{"formula": "GaP", "case": "diffusion of interstitial Na, charge state +1", "xc": "r²SCAN", "migration barrier (in all three dimensions) [eV]": 1.13}
{"formula": "Sc2O3", "sg": "Ia-3", "case": "Ga migration by the vacancy mechanism, bixbyite, on Sc's site, paired with a vacancy of Sc, charge -3", "xc": "r²SCAN", "migration barrier (in all three dimensions) [eV]": 2.19, "top of the highest hop in which the guest moves [eV]": 1.68}
{"formula": "zinc-blende BAs", "case": "diffusion of interstitial Ni, charge state 0", "xc": "r²SCAN", "migration barrier (in all three dimensions) [eV]": 1.08}
{"formula": "3C-SiC", "case": "Si-vacancy-assisted migration of Si-site As, charge state +1", "xc": "CCSD(T) embedded in RPA+", "remark": "In r2SCAN the search met a form with two or more host atoms on other elements' sites, 2.7 eV under the path's top; The program warned of excitonic_instability at the lowest form or on the highest hop, so an electronic state may not be the lowest; At the highest saddle the closed shell isn't the lowest electronic state; If the spin changes on the way, to 2 unpaired electrons, the barrier in r2SCAN could be as low as 5.59 eV; If the spin changes on the way, to 2 unpaired electrons, the barrier in HSE06 could be as low as 6.25 eV; The program warned of gap_may_close; The region's orbitals weren't clearly set apart from the rest in both structures, so the two regions may not be alike; The program warned of embedding_orbital_count_uncertain and gap_may_close; this method missed its lab check", "migration barrier (in all three dimensions) [eV]": 6.73}
{"formula": "awaruite (FeNi3)", "case": "diffusion of interstitial Ni, path: the easiest", "xc": "r2SCAN on a learned potential's paths", "migration barrier [eV]": 0.27}
{"formula": "corundum Al2O3", "case": "diffusion of interstitial In, charge state +1", "xc": "HSE06", "remark": "this method missed its lab check", "migration barrier (along [0 0 1]) [eV]": 1.53}
{"formula": "ZnO", "sg": "P63mc", "case": "C migration by the interstitial mechanism, wurtzite, charge +4", "xc": "r²SCAN", "migration barrier (within the (0 0 1) plane) [eV]": 1.48, "upper bound on the migration barrier (in all three dimensions) [eV]": 1.62}
{"formula": "HfO2", "case": "Mn migration by the interstitial mechanism, polar orthorhombic, charge 0, unpaired electrons: 1", "xc": "CCSD(T) embedded in RPA+", "remark": "If the spin changes on the way, to 3 unpaired electrons, the barrier in r2SCAN could be as low as 1.61 eV; If the spin changes on the way, to 3 unpaired electrons, the barrier in HSE06 could be as low as 1.47 eV; The program warned of embedding_open_shell_cut and embedding_orbital_count_uncertain; this method missed its lab check", "migration barrier (along [0 0 1]) [eV]": 2.52}
{"formula": "TiSi2", "sg": "Fddd", "case": "As migration by the vacancy mechanism, C54, on Si's site, paired with a vacancy of Si", "xc": "r²SCAN", "migration barrier (along [3 -1 0]) [eV]": 0.84, "top of the highest hop in which the guest moves [eV]": 0.83, "upper bound on the migration barrier (in all three dimensions) [eV]": 0.94}
{"formula": "bulk 2H-WS2", "case": "diffusion of interstitial Be, charge state +2", "xc": "r²SCAN", "migration barrier (within the (0 0 1) plane) [eV]": 0.71}
{"formula": "LaRh2Ge2", "sg": "I4/mmm", "case": "migration of the La vacancy, path: the easiest", "xc": "r2SCAN on a learned potential's paths", "migration barrier [eV]": 3.29}
{"formula": "InGa3Sb4", "sg": "P-43m", "case": "In migration by the interstitial mechanism, charge: 3, path: the easiest", "xc": "r2SCAN+rVV10 on a learned potential's paths", "migration barrier [eV]": 0.64}
{"formula": "rock-salt LiH", "case": "migration of the H vacancy, charge state +1", "xc": "CCSD(T) embedded in RPA+", "migration barrier (one hop, over the shortest distance, 2.83 Å) [eV]": 0.57}
{"formula": "chalcopyrite CuInS2", "sg": "I-42d", "case": "Cu migration by the vacancy mechanism, charge: 1, path: the easiest", "xc": "r2SCAN on a learned potential's paths", "migration barrier [eV]": 1.17}
{"formula": "hexagonal BN", "case": "diffusion of interstitial Br, charge state +1", "xc": "HSE06", "remark": "this method missed its lab check", "migration barrier (within the (0 0 1) plane) [eV]": 0.19}
{"formula": "hexagonal La2O3", "case": "diffusion of interstitial Ca, charge state +2", "xc": "r²SCAN", "remark": "this method missed its lab check", "migration barrier (within the (0 0 1) plane) [eV]": 1.44}
{"formula": "GaSb", "case": "diffusion of interstitial Si, charge state +2", "xc": "r²SCAN", "migration barrier (in all three dimensions) [eV]": 1.35}
{"formula": "BeO", "sg": "P63mc", "case": "Ta migration by the interstitial mechanism, wurtzite, charge +2, unpaired electrons: 1", "xc": "r²SCAN", "migration barrier (within the (0 0 1) plane) [eV]": 1.81}
{"formula": "ZnSe", "sg": "F-43m", "case": "Mo migration by the interstitial mechanism, zinc-blende, charge +1, unpaired electrons: 1", "xc": "r²SCAN", "remark": "The search reached its limit of time before it had tried every likely hop, so a lower path is likelier than usual; If the spin changes on the way, to 3 unpaired electrons, the barrier in r2SCAN could be as low as 0.98 eV; If the spin changes on the way, to 5 unpaired electrons, the barrier in r2SCAN could be as low as 0.67 eV", "migration barrier (in all three dimensions) [eV]": 1.48}
{"formula": "AlAs", "case": "diffusion of interstitial C, charge state -2", "xc": "HSE06", "migration barrier (in all three dimensions) [eV]": 1.02}
{"formula": "orthorhombic Si2N2O", "case": "diffusion of interstitial Zn, charge state +2", "xc": "RPA+ on r2SCAN's orbitals", "remark": "this method missed its lab check", "migration barrier (along [0 0 1]) [eV]": 0.78}
{"formula": "diamond-cubic C", "case": "diffusion of interstitial Zn, charge state +2", "xc": "RPA+ on HSE06's orbitals", "migration barrier (in all three dimensions) [eV]": 0.92}
{"formula": "ZnTe", "case": "diffusion of interstitial La, charge state +3", "xc": "RPA+ on HSE06's orbitals", "remark": "The r2SCAN search in the smaller supercell gave a path whose top lies 0.3 eV above this path's highest saddle in that same cell; this method missed its lab check", "migration barrier (in all three dimensions) [eV]": 0.58}
{"formula": "α-quartz GeO2", "case": "diffusion of interstitial C, charge state +4", "xc": "RPA+ on r2SCAN's orbitals", "remark": "r2SCAN's barrier changed by +0.40 eV from the smaller supercell to the larger, so it may not be converged in the cell's size; In r2SCAN a form with the displaced host atom further from the guest, or the host further rearranged, lies up to 0.3 eV below the lowest compact form; this method missed its lab check", "migration barrier (in all three dimensions) [eV]": 1.49}